First-principles data

Task: estimate the DFT (PBEsol) result for Nb_V in TiVO4 (space group Cmmm) (1 out of 4).
Answer: energy of substitution -1.3 eV